With r2SCAN+rVV10, we obtain for C<sub>15</sub>H<sub>17</sub>NO<sub>3</sub> (#4) a density of states effective mass for electrons of 3.2 m_0, a N<sub>c</sub> at room temperature of 1.5e+20 cm^-3, an energy of the next conduction band above the lowest one of 0.07 eV, a hole effective mass of 36 m_0, a density-of-states mass m<sub>d</sub>* for holes of 17 m_0 and an effective density of states in the valence band at room temperature of 1.7e+21 cm^-3.
Calculations on lead(II) perrhenate (PbRe<sub>2</sub>O<sub>8</sub>) (#157) with r2SCAN meta-GGA yield a density of states effective mass for electrons of 9.9 m_0, a N<sub>c</sub> at room temperature of 7.9e+20 cm^-3, an energy of the next conduction band above the lowest one of 0.00 eV, a hole effective mass of 3.8 m_0, a density-of-states mass m<sub>d</sub>* for holes of 5.8 m_0 and an effective density of states in the valence band at room temperature of 3.5e+20 cm^-3.
With r2SCAN meta-GGA, we obtain for VIrGe (F-43m) a density of states effective mass for electrons of 0.99 m_0, a N<sub>c</sub> at room temperature of 2.5e+19 cm^-3, an energy of the next conduction band above the lowest one of 1.06 eV, a hole effective mass of 0.91 m_0, a density-of-states mass m<sub>d</sub>* for holes of 3.8 m_0 and an effective density of states in the valence band at room temperature of 1.8e+20 cm^-3.
Calculations on Ir<sub>2</sub>SrO<sub>6</sub> (#162) with r2SCAN meta-GGA yield a density of states effective mass for electrons of 5.8 m_0, a N<sub>c</sub> at room temperature of 3.5e+20 cm^-3, a ΔE to next CB (same spin) of 0.00 eV, a hole effective mass of 3.6 m_0, a density-of-states mass m<sub>d</sub>* for holes of 7.0 m_0 and an effective density of states in the valence band at room temperature of 4.6e+20 cm^-3.
Calculations on Cr<sub>2</sub>CuO<sub>4</sub>H (#187) with r2SCAN+U yield a density of states effective mass for electrons of 2.5 m_0, a N<sub>c</sub> at room temperature of 9.9e+19 cm^-3, a ΔE to next CB (same spin) of 0.00 eV, a hole effective mass of 3.6 m_0, a density-of-states mass m<sub>d</sub>* for holes of 20 m_0 and an effective density of states in the valence band at room temperature of 2.3e+21 cm^-3.
Calculations on Sr4TaVO8 (Cmmm) with r2SCAN+U yield a density of states effective mass for electrons of 3.3 m_0, a N<sub>c</sub> at room temperature of 1.5e+20 cm^-3, a ΔE to next CB (same spin) of 0.85 eV, a hole effective mass of 19 m_0, a density-of-states mass m<sub>d</sub>* for holes of 14 m_0 and an effective density of states in the valence band at room temperature of 1.4e+21 cm^-3.
Calculations on C8H8N2 (P212121) with r2SCAN+rVV10 yield a density of states effective mass for electrons of 2.2 m_0, a N<sub>c</sub> at room temperature of 8.4e+19 cm^-3, an energy of the next conduction band above the lowest one of 0.00 eV, a hole effective mass of 7.0 m_0, a density-of-states mass m<sub>d</sub>* for holes of 6.6 m_0 and an effective density of states in the valence band at room temperature of 4.2e+20 cm^-3.
Calculations on molybdic anhydride (MoO<sub>3</sub>) (#63) with r2SCAN meta-GGA yield a density of states effective mass for electrons of 1.3 m_0, a N<sub>c</sub> at room temperature of 3.7e+19 cm^-3, an energy of the next conduction band above the lowest one of 0.10 eV, a hole effective mass of 1.7 m_0, a density-of-states mass m<sub>d</sub>* for holes of 5.1 m_0 and an effective density of states in the valence band at room temperature of 2.9e+20 cm^-3.
Calculations on C13H8Br2ClNO (P-1) with r2SCAN+rVV10 yield a density of states effective mass for electrons of 7.6 m_0, a N<sub>c</sub> at room temperature of 5.3e+20 cm^-3, an energy of the next conduction band above the lowest one of 0.17 eV, a hole effective mass of 7.3 m_0, a density-of-states mass m<sub>d</sub>* for holes of 7.5 m_0 and an effective density of states in the valence band at room temperature of 5.1e+20 cm^-3.
With r2SCAN meta-GGA, we obtain for LaAsO<sub>3</sub> (#11) a density of states effective mass for electrons of 2.0 m_0, a N<sub>c</sub> at room temperature of 6.9e+19 cm^-3, an energy of the next conduction band above the lowest one of 0.69 eV, a hole effective mass of 1.3 m_0, a density-of-states mass m<sub>d</sub>* for holes of 2.7 m_0 and an effective density of states in the valence band at room temperature of 1.1e+20 cm^-3.
Calculations on potassium hexafluoroiodate(V) (KIF<sub>6</sub>) (#148) with r2SCAN meta-GGA yield a density of states effective mass for electrons of 8.7 m_0, a N<sub>c</sub> at room temperature of 6.5e+20 cm^-3, an energy of the next conduction band above the lowest one of 0.10 eV, a hole effective mass of 6.7 m_0, a density-of-states mass m<sub>d</sub>* for holes of 9.5 m_0 and an effective density of states in the valence band at room temperature of 7.3e+20 cm^-3.
With r2SCAN+rVV10, we obtain for Ge2S3Br2 (P-1) a density of states effective mass for electrons of 0.90 m_0, a N<sub>c</sub> at room temperature of 2.1e+19 cm^-3, an energy of the next conduction band above the lowest one of 0.09 eV, a hole effective mass of 7.3 m_0, a density-of-states mass m<sub>d</sub>* for holes of 7.6 m_0 and an effective density of states in the valence band at room temperature of 5.3e+20 cm^-3.
With r2SCAN+rVV10, we obtain for TlGdPo<sub>2</sub> (#166) a density of states effective mass for electrons of 3.0 m_0, a N<sub>c</sub> at room temperature of 1.3e+20 cm^-3, a ΔE to next CB (same spin) of 0.04 eV, a hole effective mass of 0.23 m_0, a density-of-states mass m<sub>d</sub>* for holes of 0.23 m_0 and an effective density of states in the valence band at room temperature of 2.8e+18 cm^-3.
With r2SCAN meta-GGA, we obtain for Ga<sub>2</sub>GeO<sub>4</sub> (#40) a density of states effective mass for electrons of 2.2 m_0, a N<sub>c</sub> at room temperature of 8e+19 cm^-3, an energy of the next conduction band above the lowest one of 0.06 eV, a hole effective mass of 3.1 m_0, a density-of-states mass m<sub>d</sub>* for holes of 5.5 m_0 and an effective density of states in the valence band at room temperature of 3.2e+20 cm^-3.
Calculations on Co<sub>19</sub>Zn<sub>5</sub>O<sub>32</sub> (#160) with r2SCAN+U yield a density of states effective mass for electrons of 2.4 m_0, a N<sub>c</sub> at room temperature of 9.5e+19 cm^-3, a ΔE to next CB (same spin) of 0.01 eV, a hole effective mass of 26 m_0, a density-of-states mass m<sub>d</sub>* for holes of 14 m_0 and an effective density of states in the valence band at room temperature of 1.3e+21 cm^-3.
With r2SCAN meta-GGA, we obtain for Y2AgF7 (R-3m) a density of states effective mass for electrons of 0.92 m_0, a N<sub>c</sub> at room temperature of 2.2e+19 cm^-3, an energy of the next conduction band above the lowest one of 2.14 eV, a hole effective mass of 11 m_0, a density-of-states mass m<sub>d</sub>* for holes of 15 m_0 and an effective density of states in the valence band at room temperature of 1.5e+21 cm^-3.
Calculations on scandium chromite (ScCrO<sub>3</sub>) (#62) with r2SCAN+U yield a density of states effective mass for electrons of 2.9 m_0, a N<sub>c</sub> at room temperature of 1.2e+20 cm^-3, a ΔE to next CB (same spin) of 0.11 eV, a hole effective mass of 5.2 m_0, a density-of-states mass m<sub>d</sub>* for holes of 8.6 m_0 and an effective density of states in the valence band at room temperature of 6.4e+20 cm^-3.
With r2SCAN+rVV10, we obtain for NpRbCs<sub>2</sub>Cl<sub>6</sub> (#14) a density of states effective mass for electrons of 17 m_0, a N<sub>c</sub> at room temperature of 1.8e+21 cm^-3, a ΔE to next CB (same spin) of 0.00 eV, a separation between the spin-up and spin-down conduction band minima of 0.77 eV, a density-of-states mass m<sub>d</sub>* for holes of 16 m_0 and an effective density of states in the valence band at room temperature of 1.6e+21 cm^-3.
With r2SCAN+rVV10, we obtain for Li3PmSm2Te6 (C2/m) a density of states effective mass for electrons of 1.0 m_0, a N<sub>c</sub> at room temperature of 2.6e+19 cm^-3, an energy of the next conduction band above the lowest one of 0.39 eV, a hole effective mass of 0.53 m_0, a density-of-states mass m<sub>d</sub>* for holes of 1.0 m_0 and an effective density of states in the valence band at room temperature of 2.7e+19 cm^-3.
Calculations on CoOF3 (C2/m) with r2SCAN+U+rVV10 yield a density of states effective mass for electrons of 31 m_0, a N<sub>c</sub> at room temperature of 4.3e+21 cm^-3, a ΔE to next CB (same spin) of 0.05 eV, a hole effective mass of 14 m_0, a hole eff. mass (in-plane) of 9.3 m_0 and a density-of-states mass m<sub>d</sub>* for holes of 18 m_0.
With r2SCAN+U, we obtain for InNiSr<sub>3</sub>O<sub>6</sub> (#15) a density of states effective mass for electrons of 4.3 m_0, a N<sub>c</sub> at room temperature of 2.2e+20 cm^-3, a ΔE to next CB (same spin) of 0.00 eV, a separation between the spin-up and spin-down conduction band minima of 1.57 eV, a hole effective mass of 3.9 m_0 and a density-of-states mass m<sub>d</sub>* for holes of 4.3 m_0.
With r2SCAN meta-GGA, we obtain for GaNaGeO<sub>4</sub> (#82) a density of states effective mass for electrons of 0.42 m_0, a N<sub>c</sub> at room temperature of 6.8e+18 cm^-3, an energy of the next conduction band above the lowest one of 4.49 eV, a hole effective mass of 3.6 m_0, a density-of-states mass m<sub>d</sub>* for holes of 9.3 m_0 and an effective density of states in the valence band at room temperature of 7.1e+20 cm^-3.
Calculations on VLiSi<sub>2</sub>O<sub>6</sub> (#14) with r2SCAN+U yield a density of states effective mass for electrons of 19 m_0, a N<sub>c</sub> at room temperature of 2.1e+21 cm^-3, a ΔE to next CB (same spin) of 0.00 eV, a hole effective mass of 20 m_0, a density-of-states mass m<sub>d</sub>* for holes of 18 m_0 and an effective density of states in the valence band at room temperature of 1.9e+21 cm^-3.
Calculations on KCoTiS3 (P21/m) with r2SCAN meta-GGA yield a density of states effective mass for electrons of 1.5 m_0, a N<sub>c</sub> at room temperature of 4.8e+19 cm^-3, a ΔE to next CB (same spin) of 0.08 eV, a hole effective mass of 4.0 m_0, a density-of-states mass m<sub>d</sub>* for holes of 8.2 m_0 and an effective density of states in the valence band at room temperature of 5.9e+20 cm^-3.
Calculations on OsBa<sub>2</sub>K<sub>3</sub>O<sub>6</sub> (#12) with r2SCAN meta-GGA yield a density of states effective mass for electrons of 2.8 m_0, a N<sub>c</sub> at room temperature of 1.2e+20 cm^-3, a ΔE to next CB (same spin) of 0.07 eV, a hole effective mass of 8.3 m_0, a density-of-states mass m<sub>d</sub>* for holes of 11 m_0 and an effective density of states in the valence band at room temperature of 9.6e+20 cm^-3.
Calculations on BaSrYBiO6 (P222) with r2SCAN meta-GGA yield a density of states effective mass for electrons of 0.59 m_0, a N<sub>c</sub> at room temperature of 1.1e+19 cm^-3, an energy of the next conduction band above the lowest one of 0.06 eV, a hole effective mass of 3.3 m_0, a density-of-states mass m<sub>d</sub>* for holes of 3.6 m_0 and an effective density of states in the valence band at room temperature of 1.7e+20 cm^-3.
Calculations on NiFr<sub>2</sub>H<sub>4</sub> (#136) with r2SCAN meta-GGA yield a density of states effective mass for electrons of 2.5 m_0, a N<sub>c</sub> at room temperature of 9.7e+19 cm^-3, an energy of the next conduction band above the lowest one of 0.03 eV, a hole effective mass of 19 m_0, a density-of-states mass m<sub>d</sub>* for holes of 17 m_0 and an effective density of states in the valence band at room temperature of 1.7e+21 cm^-3.
Calculations on C<sub>12</sub>H<sub>26</sub>O<sub>2</sub> (#14) with r2SCAN+rVV10 yield a density of states effective mass for electrons of 3.8 m_0, a N<sub>c</sub> at room temperature of 1.8e+20 cm^-3, an energy of the next conduction band above the lowest one of 0.00 eV, a hole effective mass of 10 m_0, a density-of-states mass m<sub>d</sub>* for holes of 8.0 m_0 and an effective density of states in the valence band at room temperature of 5.7e+20 cm^-3.
Calculations on RhPbCsCl<sub>6</sub> (#149) with r2SCAN+rVV10 yield a density of states effective mass for electrons of 10 m_0, a N<sub>c</sub> at room temperature of 8.4e+20 cm^-3, an energy of the next conduction band above the lowest one of 0.04 eV, a hole effective mass of 15 m_0, a density-of-states mass m<sub>d</sub>* for holes of 10 m_0 and an effective density of states in the valence band at room temperature of 8.5e+20 cm^-3.
Calculations on Si<sub>2</sub>O<sub>3</sub>Cl<sub>2</sub> (#148) with r2SCAN+rVV10 yield a density of states effective mass for electrons of 0.60 m_0, a N<sub>c</sub> at room temperature of 1.2e+19 cm^-3, an energy of the next conduction band above the lowest one of 1.31 eV, a hole effective mass of 7.2 m_0, a density-of-states mass m<sub>d</sub>* for holes of 7.8 m_0 and an effective density of states in the valence band at room temperature of 5.5e+20 cm^-3.
Calculations on RbCO<sub>2</sub>F (#11) with r2SCAN meta-GGA yield a density of states effective mass for electrons of 0.64 m_0, a N<sub>c</sub> at room temperature of 1.3e+19 cm^-3, an energy of the next conduction band above the lowest one of 1.03 eV, a hole effective mass of 9.8 m_0, a density-of-states mass m<sub>d</sub>* for holes of 12 m_0 and an effective density of states in the valence band at room temperature of 1e+21 cm^-3.
With r2SCAN meta-GGA, we obtain for VCr<sub>3</sub>Mg<sub>2</sub>S<sub>8</sub> (#166) a density of states effective mass for electrons of 1.7 m_0, a N<sub>c</sub> at room temperature of 5.8e+19 cm^-3, a ΔE to next CB (same spin) of 1.14 eV, a separation between the spin-up and spin-down conduction band minima of 0.67 eV, a hole effective mass of 2.3 m_0 and a density-of-states mass m<sub>d</sub>* for holes of 1.6 m_0.